First-principles data

compound; method; transition-state Zn–F bond length for the bond being broken [Å]; ν‡ (magnitude of the imaginary frequency, fixed slab) [1/cm]; net atomic Bader charges summed over the adsorbate in the transition state [e]; ΔE_ZPE‡ for the forward reaction [eV]
elementary step *ZnF → *Zn + *F on Rh(111); rev-vdW-DF2; 3.64; 71; -0.25; -0.01